Simulation summary

- added K atom in a-AlN, q = +1, midgap Fermi level, mean over the most stable site in each supercell: r2SCAN+rVV10 on r2SCAN geometries (remark: not checked against measurements; a learned potential made the glass; the glass settled further in some cells) solution energy (against bulk K) 0.86 eV, solution energy (against a free K atom) -0.06 eV
- amorphous SiO2 of low density, one Kr atom, at one cell's lowest site, centred 3.42 Å from the nearest atom of the undisturbed glass, closest contact Kr to O 3.44 Å: r2SCAN+rVV10 (remark: not checked against measurements; the glass is a bond-switching model) solution energy (from the free gas, negative if bound) -0.25 eV, zero-point correction to the solution energy 0.01 eV
- titanium trialuminide in I4/mmm, no. 139, Li_Al, most stable of the symmetry-inequivalent sites, chemical-potential limits from the pure elements or the onset of spontaneous vacancies, other compounds neglected: RPBE on r2SCAN geometries (remark: not checked against measurements) solution energy (Ti-rich, Li from bulk Li) 0.54 eV, solution energy (Al-rich, Li from bulk Li) 1.06 eV
- iridium in Fm-3m, no. 225, C_i, preferred site, C with 6 Ir nearest neighbors, CH4 as C source and H2 as by-product: PBEsol on rescaled r2SCAN geometries (remark: the same calculation in r2SCAN missed its lab check on heats of solution) solution energy (without zero-point energy) 4.02 eV, solution energy (with zero-point energy from r2SCAN) 3.48 eV
- scandium trialuminide in Pm-3m, no. 221, Cl at a vacancy trap on the Sc sublattice, Cl neighboring 12 Al, incl. Sc vacancy formation, μ_Cl from Cl2(g), μ_Sc from pure Sc: PBEsol on rescaled r2SCAN geometries (remark: not checked against measurements) solution energy (without zero-point energy) 2.72 eV, solution energy (with zero-point energy from r2SCAN) 2.73 eV
- amorphous-phase Si4O5N2, one Ne atom, at the minimum-energy site of one simulation cell, centre 2.79 Å from the closest atom of the guest-free glass, closest contact Ne···O = 2.82 Å: rev-vdW-DF2 on r2SCAN+rVV10 geometries (remark: not checked against measurements; a learned potential made the glass) solution energy (from the free gas, negative if bound) -0.05 eV
- interstitial Ru in Si-rich a-SiN:H (13 at.% H), charge state q = 0, lowest-energy site per supercell, averaged over supercells: PBEsol on r2SCAN geometries (remark: not checked against measurements; the glass is a bond-switching model) solution energy (against bulk Ru) 0.49 eV, solution energy (against a free Ru atom) -7.28 eV
- porous organosilicate glass (SiCOH) with a CH3:Si ratio of 2:3 (Si27C18O45H54 model), one CO2 molecule, at the minimum-energy site of one simulation cell, centre 2.64 Å from the closest atom of the guest-free glass, closest contact O···H = 2.58 Å: PBE0-D3(BJ) on r2SCAN+rVV10 geometries (remark: not checked against measurements; the glass is a bond-switching model) solution energy (from the free gas, negative if bound) -0.34 eV
- a-Si:H supercell of composition H12Si108 (hydrogen atomic fraction 10%), one NH3 molecule, guest in the most stable position of one cell, its centre 2.73 Å from the nearest atom of the empty glass, nearest guest–host pair H–H at 1.85 Å: r2SCAN on r2SCAN+rVV10 geometries (remark: not checked against measurements; a learned potential made the glass; bonds of the glass change) solution energy (from the free gas, negative if bound) -1.00 eV
- tungsten disilicide in I4/mmm, no. 139, Ru_i: r²SCAN (remark: not checked against measurements; may not be converged with the cell's size) solution energy (against bulk Ru) 5.49 eV
- Au_i in a-Si:H ([H] = 10 at.%), q = -1, midgap Fermi level, mean over the most stable site in each supercell: DD-PBE0 on r2SCAN geometries (remark: not checked against measurements; a learned potential made the glass) solution energy (against a free Au atom) -3.41 eV
- an extra Al atom in amorphous MgAl2O4, charge +3, Fermi level at mid-gap, mean over cells' lowest sites: HSE06 on r2SCAN geometries (remark: not checked against measurements; a learned potential made the glass) solution energy (against a free Al atom) -5.89 eV
- amorphous hydrogenated carbon (a-C:H) containing 36 at.% hydrogen (C96H54 model), one CO2 molecule, at the minimum-energy site of one simulation cell, centre 2.44 Å from the closest atom of the guest-free glass, closest contact O···H = 2.48 Å: r2SCAN+rVV10 (remark: not checked against measurements; the glass is a bond-switching model; for the intact gas, which may also react with the glass) solution energy (from the free gas, negative if bound) -0.45 eV, zero-point correction to the solution energy 0.02 eV
- added Al atom in a-Al3O3N, q = +3, midgap Fermi level, mean over the most stable site in each supercell: r2SCAN+rVV10 on r2SCAN geometries (remark: not checked against measurements; a learned potential made the glass; the glass settled further in some cells) solution energy (against bulk Al) -0.72 eV, solution energy (against a free Al atom) -4.46 eV
- TiAlN2 in I41/amd, no. 141, Mn_i, ordered phase of the alloy: r²SCAN (remark: not checked against measurements) solution energy (against bulk Mn) 7.82 eV
- added Cu atom in a-Y2O3, charge state q = 0, lowest-energy site per supercell, averaged over supercells: r2SCAN+rVV10 on r2SCAN geometries (remark: not checked against measurements; a learned potential made the glass; charge or spin leaves the guest in some cells; the glass settled further in some cells) solution energy (against bulk Cu) 1.48 eV, solution energy (against a free Cu atom) -2.65 eV
- W2N in I41/amd, Cu on N's site: RPBE on r2SCAN geometries (remark: not checked against measurements; the host's order may not be its lowest) solution energy (against bulk Cu and N2) 4.06 eV
- titanium nitride in Fm-3m, no. 225, I at a vacancy trap on the Ti sublattice, I coordination: 6 N + 4 Ti, incl. E_f of the Ti vacancy, μ_I from I2(g), μ_Ti from elemental Ti: PBEsol on rescaled r2SCAN geometries (remark: not checked against measurements) solution energy (without zero-point energy) 12.78 eV, solution energy (with zero-point energy from r2SCAN) 12.81 eV